In the lab, AlSb (cubic, F-43m) shows a formation enthalpy of -50.2 kJ/mol (298 K).
Task: estimate the PBEsol+D3(BJ) result for aluminium antimonide in P42/mnm.
Answer: formation energy 0.07 eV/atom